First-principles data

Ba6ZrSnO2 (P4/mmm); SevenNet-0 (machine-learned potential); elastic constant C44 13.57 GPa; Poisson's ratio (Hill average) 0.349; longitudinal speed of sound in a polycrystal 3.367 km/s; transverse speed of sound in a polycrystal 1.623 km/s; elastic Debye temperature 166.6 K